* VTe2 [R3m], sheet, 3 layers: r²SCAN+D3(BJ) highest spin moment of any atom 1.240 μB